First-principles data

The (100) surface of BaAuSn3 (I4mm) (5.0 Å film) was studied in r2SCAN+SOC (remark: doubtful: it includes the strain energy of another functional's geometry), where its surface energy equals 0.5 J/m2. Within BEEF-vdW, the (100) surface of Hf3CoGa3 (C2/m) (9.3 Å film) (remark: doubtful: it includes the strain energy of another functional's geometry) is found to have a surface energy of 1.9 J/m2. cubic Rb$_2$NbCl$_6$ (111) (Fm-3m) (17.2 Å film) was studied in WC (remark: doubtful: it includes the strain energy of another functional's geometry), where its surface energy equals 0.1 J/m2. The (0001) face of rhombohedral Ni$_3$S$_2$ (nickel subsulphide) (R32) (4.7 Å film) was studied in r2SCAN, where its surface energy equals 1.4 J/m2.